With rev-vdW-DF2, we obtain for the reaction Hf(N(CH3)2)4(NH3)* → Hf(N(CH3)2)4(NH2)* + H* on Hf/N-terminated HfN(100) (remark: further bonds break past the saddle) a stretched N-H bond length in the TS geometry (bond breaking) of 1.53 angstrom, a ν_imag of the transition state (magnitude, slab frozen) of 873 1/cm, a net Bader charge of the adsorbate at the transition state of -1.03 e and a ZPE correction to the forward barrier of -0.24 eV.